{"formula": "wurtzite zinc sulphide", "sg": "P6_3mc, no. 186", "case": "(0001)-plane biaxial strain: +0.75%", "xc": "LDA", "lowest optical phonon at the zone centre (negative if imaginary) [cm⁻¹]": 71.29}
{"formula": "ordered Ta0.5Nb0.5Mo", "sg": "Fm-3m, no. 225", "xc": "PET-MAD-S 1.6 (machine-learned potential)", "lowest optical phonon at the zone centre (negative if imaginary) [cm⁻¹]": 161.8}
{"formula": "fluorite-type AuGa2", "case": "at 10 GPa", "experimental value": "AuGa2 (fluorite, Fm-3m) at ambient pressure: electron–phonon coupling constant 0.442 (single crystal, by McMillan's formula, from measured Tc, assuming mu* = 0.1)", "xc": "r2SCAN", "lowest optical phonon at the zone centre (negative if imaginary) [cm⁻¹]": 167.4, "electron-phonon coupling constant λ": 0.681, "electrons' mean free path at 300 K [nm]": 9.275}
{"formula": "AuCuAl", "sg": "F-43m", "xc": "SevenNet-0 (machine-learned potential)", "lowest optical phonon at the zone centre (negative if imaginary) [cm⁻¹]": 128.2}